Calculated properties

When a dilute Ru dopant in Cu3Au-type Ni$_3$Pt is calculated with DFT (r2SCAN) (remark: it replaces Pt; with a chemical potential of -0.36 eV for the replaced atom), the heat of solution from its element is 0.43 eV. When a dilute As dopant in NiPdSi$_2$ (P2$_1$/m) is calculated with DFT (r2SCAN) (remark: it replaces Si; with a chemical potential of -0.09 eV for the replaced atom), the heat of solution from its element is 0.49 eV. We ran DFT (r2SCAN) on a dilute Ag solute in Cr3C (Pnma) (remark: it replaces Cr; with a chemical potential of 0.0 eV for the replaced atom) and found that its heat of solution from its element is 2.78 eV. When a dilute Zr dopant in AlTi$_3$N$_4$ (Pm$\bar{3}$m) is calculated with DFT (r2SCAN) (remark: it replaces Al; with a chemical potential of -2.23 eV for the replaced atom), the heat of solution from its element is -4.88 eV. When a dilute Al dopant in titanium carbosilicide MAX phase is calculated with DFT (r2SCAN) (remark: it replaces Si; with a chemical potential of -0.65 eV for the replaced atom), the heat of solution from its element is -0.44 eV. We ran DFT (r2SCAN) on a dilute Nb dopant in fcc aluminium (remark: it replaces Al) and found that its heat of solution from its element is -1.03 eV, its heat of solution at saturation is 0.89 eV, its change of volume is 2.2 Å³ per solute atom and its strongest binding with a neighbouring vacancy is -0.32 eV. We ran DFT (r2SCAN) on a dilute Au dopant in orthorhombic MnAl$_6$ (remark: it replaces Al; with a chemical potential of 0.0 eV for the replaced atom) and found that its heat of solution from its element is -0.42 eV. We ran DFT (r2SCAN) on a dilute Cu dopant in ZrSn$_2$ (Fddd) (remark: it replaces Sn; with a chemical potential of -0.11 eV for the replaced atom) and found that its heat of solution from its element is 1.14 eV. When a dilute Cu dopant in CrB-type tungsten monoboride is calculated with DFT (r2SCAN) (remark: it replaces W; with a chemical potential of -0.35 eV for the replaced atom), the heat of solution from its element is 0.97 eV. When a dilute Al solute in Ni4B3 (C2/c) is calculated with DFT (r2SCAN) (remark: it replaces Ni; with a chemical potential of -0.48 eV for the replaced atom), the heat of solution from its element is -0.18 eV. When a dilute Zn dopant in tetragonal pentamolybdenum trisilicide (I4/mcm) is calculated with DFT (r2SCAN) (remark: it replaces Si; with a chemical potential of -0.75 eV for the replaced atom), the heat of solution from its element is 0.35 eV. We ran DFT (r2SCAN) on a dilute Mg solute on Sc's site in ScB12 (Fm-3m) (remark: with a chemical potential of -2.95 eV for the replaced atom) and found that its heat of solution from its element is -0.02 eV.